Compound & Symmetry & System & Theory & Remark & Valence band maximum below the vacuum level [eV] & measured \\
\hline
chalcopyrite AgGaSe$_2$ (1 1 0) & I$\bar{4}$2d & 8.4 Å film & HSE06@PBE & - & 6.40 & - \\
Au$_2$O$_3$ (0 1 0) & Fdd2 & 6.4 Å film & HSE06@PBE & - & 7.36 & - \\
AgTaS$_3$ (1 1 0) & Cmcm & 6.5 Å film & WC & - & 5.48 & - \\
InGa$_2$As$_2$Sb (11$\bar{2}$0) & P3m1 & 6.4 Å film & HSE06+D3(BJ) & - & 5.31 & - \\
Ga$_2$AlPAs$_2$ (11$\bar{2}$0) & P3m1 & 4.0 Å film & PBE+D3(BJ) & - & 5.46 & - \\
hexagonal ZnS (11$\bar{2}$0) & - & 7.7 Å film & HSE06@PBE & - & 7.02 & ZnS (phase not stated): ionisation energy = 7.5 eV \\
ScIn$_3$Te$_4$ & - & (100)-oriented slab, about 8 Å thick, with S for the outermost Te & DFT (LDA) & - & 5.88 & - \\
HfZrO$_4$ (0 1 0) & P2$_1$/m & 3.6 Å film & DFT-PBE & - & 6.19 & - \\
Al5P2As3 & I-4m2 & (100) surface, 7.9 Å film & DFT (r2SCAN) & - & 5.74 & - \\
Al$_2$B$_3$P$_5$ (0 1 0) & Cm & 3.4 Å film & DFT (LDA) & - & 5.85 & - \\
Mo$_2$SSe$_3$ & P2/m & nanosheet, 1 layer & LAK & doubtful & 5.42 & - \\
chalcopyrite-type ZnGeP$_2$ (1 1 0) & - & 9.7 Å film & DFT-PBE & - & 5.35 & - \\